Computed values

## La8Ge5Bi (I-4)
DFT (r2SCAN) results
heat of formation: -1.0 eV per atom